According to r2SCAN meta-GGA, potassium tetrachloroplumbate(II) (K2PbCl4) in No. 12 (+1.6% biaxial strain parallel to (001), zero out-of-plane strain) has a strain energy per atom of 1.361 meV atom⁻¹ and a mean biaxial stress (tension positive) of 0.592 GPa. At the rev-vdW-DF2 level, ordered Sn0.5Ge0.5Se in No. 6 (uniaxial [010] strain of +1.5%) shows a volume of 25.6 Å³ per atom. According to HSE06 hybrid DFT, Mg2HgCdTe4 in P3m1 (on the lattice of Mg2HgZnTe4) has a mean NN distance of 2.767 Å and an avg. NN distance at the Cd site (4 neighbors) of 2.798 Å. According to HSE06 hybrid DFT, NiAsO2 in No. 1 (ferromagnetic configuration) has a magnetization M of 0.25 μB/atom.